We ran r2SCAN+D3(BJ) on HfPtSe3Te (Cm, monoclinic) and found that its energy of formation is -0.8 eV per atom.
When Sn3GeSe4S4 (P1, triclinic) is calculated with SevenNet-l3i5+D3(BJ) (machine-learned potential), the energy of formation is -0.3 eV per atom.
When K2Mg2Si2O7 (P-31m, trigonal) is calculated with HSE06, the energy of formation is -2.7 eV per atom.
When Mg3HfZr2Ni3 (Amm2, orthorhombic) is calculated with HSE06, the energy of formation is -0.2 eV per atom.